At the r2SCAN+rVV10 level, C$_{18}$H$_{15}$ClN$_2$O$_2$S (space group P-1) shows an electron effective mass of 7.00 electron masses.

According to r2SCAN+rVV10, Cd$_2$Cl$_6$Sr (space group P-31m) has an electron effective mass of 0.43 electron masses.

According to r²SCAN, HfNa$_2$Se$_3$ (space group C2/m) has an electron effective mass of 0.77 electron masses.

At the r2SCAN+rVV10 level, NaAg2ThCl8 (space group P2/m) shows an electron effective mass of 11.00 electron masses.

According to r2SCAN+rVV10, GeI$_2$La$_2$ (space group P-3m1) has an electron effective mass of 0.41 electron masses.

According to r2SCAN+rVV10, C$_{35}$H$_{33}$NO$_4$S (space group P1) has an electron effective mass of 33.00 electron masses.

At the r²SCAN level, monoclinic O$_4$Pr$_2$SiTe shows an electron effective mass of 1.90 electron masses.

At the r²SCAN level, Sr2CaWO6 (space group P21/c) shows an electron effective mass of 1.10 electron masses.

At the r2SCAN+rVV10 level, C$_{16}$H$_{16}$I$_2$O$_{14}$Zn$_2$ (space group C2) shows an electron effective mass of 30.00 electron masses.

At the r2SCAN+rVV10 level, LaPaSe$_4$ (space group P4/mmm) shows an electron effective mass of 3.00 electron masses.

According to r2SCAN+rVV10, C$_{10}$H$_9$ClN$_2$O$_6$ (space group P-1) has an electron effective mass of 21.00 electron masses.

At the r2SCAN+rVV10 level, C10H12S3 (space group C2/m) shows an electron effective mass of 7.80 electron masses.

At the r²SCAN level, KO$_8$S$_2$Tc (space group R-3) shows an electron effective mass of 10.00 electron masses.

At the r2SCAN+rVV10 level, C$_2$H$_8$N$_4$O$_4$Se (space group P-1) shows an electron effective mass of 3.40 electron masses.

At the r2SCAN+rVV10 level, Ba$_3$LuS$_6$Y (space group R-3c) shows an electron effective mass of 1.00 electron masses.

At the r²SCAN level, NbNpO$_6$Rb$_2$ (space group Fm-3m) shows an electron effective mass of 4.20 electron masses.

According to r2SCAN+rVV10, Rb5AgAs2 (space group P63/mmc) has an electron effective mass of 0.24 electron masses.

At the r²SCAN level, MoO3 (space group R3c) shows an electron effective mass of 1.60 electron masses.

According to r2SCAN+rVV10, Cl$_6$InK$_2$Na$_3$ (space group C2/m) has an electron effective mass of 1.00 electron masses.

According to r2SCAN+rVV10, ScNpBr6 (space group C2/m) has an electron effective mass of 1.30 electron masses.

At the r2SCAN+rVV10 level, ordered Rb$_{0.5}$K$_{0.5}$InTe$_2$ (space group I422) shows an electron effective mass of 0.31 electron masses.

According to r2SCAN+U+rVV10, Br$_6$Li$_2$NaTi (space group P1) has an electron effective mass of 8.90 electron masses.

According to r²SCAN, Ag$_2$KS$_3$Sb (space group P-1) has an electron effective mass of 1.80 electron masses.

At the r2SCAN+rVV10 level, CsLa2CuSe3S (space group Cmcm) shows an electron effective mass of 0.66 electron masses.